Computed values

Compound & Space group & System & Functional & Result \\
\hline
Pd14PtFe & Amm2 & - & HISS & N(E) within ~0.4 eV of E_F 0.382 states/eV per atom; spin polarization ratio near the Fermi energy -60.66 %; max. atomic spin moment m_s 3.650 μB \\
Co3PuC & Pm-3m & - & PBEsol & magnetization M 0.97 μ_B/atom \\
VCsAs2Se7 & C2 & at the lattice parameters of CsVAs2S7 & OFR2 & N(E) within ~0.4 eV of E_F 0.292 states/eV per atom \\
Ge6SnSi3C6 & Pm & (001)-plane biaxial strain: +2%, cell clamped out of plane & TASK & conduction-band effective mass 0.24 m0 \\